First-principles data

HLE16 predicts that Sr2AlAsO6 [Fm-3m] (remark: doubtful) has a hole mass (harmonic mean over directions) of 1.156 m_e.